Computed values

We ran phonons alone in r2SCAN, at 300 K on hexagonal Ca1 Ni2 Si1 [P63/mmc, No. 194] and found that its electron MFP at 300 K from r²SCAN is 9.1 nm.
When tetragonal Ca2 H4 Rh1 [I4/mmm, No. 139] is calculated with phonons alone in r2SCAN, at 300 K, the electron MFP at 300 K from r²SCAN is 8.5 nm.
We ran phonons alone in r2SCAN, at 300 K on hexagonal Ac1 Cs1 Hg4 [P6/mmm, No. 191] and found that its electron MFP at 300 K from r²SCAN is 5.1 nm.
When trigonal C6 K2 Pd1 Sb2 [P-3m1, No. 164] is calculated with phonons alone in r2SCAN, at 300 K, the electron MFP at 300 K from r²SCAN is 12.6 nm.
When rhombohedral H2 K5 [R-3m, No. 166] is calculated with phonons alone in r2SCAN, at 300 K, the electron MFP at 300 K from r²SCAN is 49.7 nm.
When cubic Ca1 H3 Rh1 [Pm-3m, No. 221] is calculated with phonons alone in r2SCAN, at 300 K, the electron MFP at 300 K from r²SCAN is 69.1 nm.
When 211 MAX phase Nb2AlC is calculated with phonons alone in r2SCAN, at 300 K, the electron MFP at 300 K from r²SCAN is 8.8 nm.
When CaNiCuP2 [I-4m2] is calculated with phonons alone in r2SCAN, at 300 K, the electron MFP at 300 K from r²SCAN is 13.8 nm.
We ran phonons alone in r2SCAN, at 300 K on trigonal Au2 Rb1 Sb2 Sr1 [P-3m1, No. 164] and found that its electron MFP at 300 K from r²SCAN is 18.3 nm.
We ran phonons alone in r2SCAN, at 300 K on tetragonal K1 P2 Rh2 [I4/mmm, No. 139] and found that its electron MFP at 300 K from r²SCAN is 12.7 nm.
When rhombohedral In2 Ni3 S2 [R-3m, No. 166] is calculated with phonons alone in r2SCAN, at 300 K, the electron MFP at 300 K from r²SCAN is 8.9 nm.
When cubic Li2 Mg1 Zn1 [F-43m, No. 216] is calculated with phonons alone in r2SCAN, at 300 K, the electron MFP at 300 K from r²SCAN is 11.3 nm.
When tetragonal Al5 Rh1 [I4/mcm, No. 140] is calculated with phonons alone in r2SCAN, at 300 K, the electron MFP at 300 K from r²SCAN is 6.8 nm.
When tetragonal Ga1 Nb2 Sb3 [P-4m2, No. 115] is calculated with phonons alone in r2SCAN, at 300 K, the electron MFP at 300 K from r²SCAN is 10.9 nm.
We ran phonons alone in r2SCAN, at 300 K on cubic Li1 Ni1 Zn2 [Fm-3m, No. 225] and found that its electron MFP at 300 K from r²SCAN is 14.3 nm.
We ran phonons alone in r2SCAN, at 300 K on hexagonal Cu1 La1 Sn1 [P63/mmc, No. 194] and found that its electron MFP at 300 K from r²SCAN is 22.5 nm.